## bare Ag(111), ordered monolayer of the sulfonic acid C10H5F17O3S (R-SO3H → RSO3* + ½ H2, R = 1H,1H,2H,2H-perfluorodecyl), 2.78 molecules per nm², 1 per cell
optB88-vdW on rev-vdW-DF2 geometries results
remark: not checked against measurements
ΔE$_{rxn}$ per molecule (vs uncoated surface + gas, negative if favourable): -2.09 eV

## non-crystalline In-Ga oxide of metal composition In:Ga = 2:1, In atom (bonded to 6 O; 3.73 Å from the defect) at an O vacancy (charge 0; the missing O was bonded to 1 In and 2 Ga; nearest metals In at 1.8 Å, Ga at 1.8 Å, Ga at 2.7 Å, Ga at 3.0 Å and In at 3.6 Å)
LAK on r2SCAN geometries results
remark: such values missed their lab check, which had only other elements; a learned potential made the glass; the structure isn't a minimum in HSE06; it may ionize in a larger cell
¹¹⁵In NMR quadrupolar coupling parameter C_Q: -122 MHz

## SiO$_{2}$/Si(001) stack compressed biaxially by 1.5%, Si atom (bonded to 3 Si at 2.34 to 2.40 Å; 3.5 Å from the defect's centre; 7.6 Å into the Si from the interface) at a Si vacancy (charge -1; spin moment 1 μB; 7.7 Å into the Si from the interface) in a stack
PBEsol ΔSCF on HSE06 geometries results
remark: atoms' shifts narrowly missed their lab check; one small model of the interface; the frozen core made Si's shifts 12% too large in test molecules
final-state component of the Si 2p CLS (vs. defect-free Si interior average): -0.20 eV

## hydroxylated monoclinic ZrO$_{2}$($\bar{1}$11) with 4.5 bridging OH per nm², ordered monolayer of the silanetriol C6H8O3Si (O-H* + R-Si(OH)3 → O-Si(OH)2R* + H2O, R = phenyl), Γ = 4.51 molecules nm⁻², 2/cell
r2SCAN+rVV10 on rev-vdW-DF2 geometries results
remark: this kind of calculation missed its lab check; such changes were mostly too negative; the silanes aren't cross-linked; includes a rearrangement of the surface
ΔWF upon coating (vacuum-level offset, band bending not included): -0.31 eV

## clean (010) face of orthorhombic NiSi (Pnma, shortest axis b), Si atom (bonded to 2 H and 2 N, and to 2 Ni of the surface) of intact adsorbed SiH2(NHtBu)2, adsorbed at a surface density of 0.44 × 10¹⁴ per cm²
r2SCAN ΔSCF on r2SCAN+rVV10 geometries results
remark: not checked against measurements; the thin slab distorts; the surface is metastable, as it has a lower form
core-level Si 2p3/2 binding-energy shift (relative to Si bonded to 2 H and 2 N in gaseous SiH2(NHtBu)2, after adding the adsorbate-free surface's work function): -0.33 eV
initial-state part of the Si 2p3/2 shift (relative to Si bonded to 2 H and 2 N in gaseous SiH2(NHtBu)2, after adding the adsorbate-free surface's work function): 2.45 eV
final-state (screening) part of the Si 2p3/2 shift (relative to Si bonded to 2 H and 2 N in gaseous SiH2(NHtBu)2, after adding the adsorbate-free surface's work function): -2.78 eV

## zircon-type HfSiO$_{4}$, substitutional Ti impurity at the Hf site complexed with a substitutional Y impurity at the Hf site, charge -1, atom: O with 1 Si at 1.61 Å, 1 Ti at 2.09 Å and 1 Y at 2.22 Å, 2.1 Å from the defect
r2SCAN ΔSCF results
remark: such values missed their lab check
O 1s core-level shift (CLS) referenced to the ideal bulk crystal: -0.76 eV
initial-state contribution to the O 1s core-level shift relative to the perfect crystal: -0.56 eV
final-state contribution to the O 1s core-level shift relative to the perfect crystal: -0.20 eV

## polar orthorhombic (Pca21) Hf0.5Zr0.5O2 with Y on 3.12% of the cation sites and P on 3.12% of the cation sites, stress-free, one quasi-random Hf15Zr15YPO64 cell
DFT (PBEsol) results
remark: not checked against measurements
ε$_{∞}$ (mean): 5.22

## NO on Si-CH$_{3}$-terminated α-cristobalite SiO$_{2}$(101) (4.9 Si-CH$_{3}$ per nm²), adsorbed as the whole molecule, 0.61 per square nanometre
ωB97M-V//r2SCAN+rVV10 results
remark: not checked against measurements; at best metastable, as a reacted form is lower in r2SCAN+rVV10
adsorption energy, negative when adsorption is favourable: -0.15 eV

## clean Ni(111) surface, surface Ni atom (bonded to 9 Ni, and to Cl of the adsorbate; level with the adsorbate-free surface's top heavy atom; one of 3 alike) beside the adsorbed product of the step MoO2Cl2 → MoO2Cl* + Cl*, adsorbed at a surface density of 1.20 × 10¹⁴ per cm²
r2SCAN ΔSCF on r2SCAN+rVV10 geometries results
remark: its lab check passed, but had no case like this; its calibration, in a metal, may not carry over; the product may have lower forms; about the mean of a spin-split line
Ni 2p3/2 binding energy (referenced to the Fermi level, calibrated to one measured line): 851.91 eV

## bare rutile GeO$_{2}$(110) slab, etch step SOCl2(g) → Cl (on 1 Ge) + SOCl (on 1 Ge and 1 O) (SOCl2 breaking its S-Cl bond), simulation cell of 1.07 nm²
r2SCAN+rVV10 results
remark: sensitive to the slab's thickness
pre-reaction highest occupied energy level of the slab with respect to vacuum: -8.28 eV
LUMO level of the slab before the etch step (E$_{vac}$ = 0): -6.02 eV
difference in outward supercell dipole between the transition state and the starting surface (TS minus surface): 0.23 e Å

## C atom in an interstitial position near the boundary between nitrided SiO$_{2}$ and 4H-SiC polar faces, 5.6 Å into the amorphous SiO2 from interface 1, the Si face, (0001), of 4H-SiC against nitrided SiO2, bonded to 1 O + 1 Si at charge +2, bonded to 1 O + 2 Si at charge -1
HSE06 hybrid DFT results
remark: one site in one model
total spin moment in charge state +2: 0.00 μ_B
C–O bond length, the shortest bond of the C atom, in charge state +2: 1.109 angstrom
intrinsic atomic orbital (IAO) partial charge of C in charge state +2: 0.35 e

## β-ZrF$_{4}$(100) carrying one extra ZrF$_{4}$ formula unit, reaction ZrI2* + 2 F* → ZrF2I2(g) at the added Zr atom (originally bonded to 6 F), surface area of 1.54 nm² per cell
rev-vdW-DF2//r2SCAN+rVV10 results
remark: not checked against measurements
desorption energy (E$_{des}$) of the etch product: 1.28 eV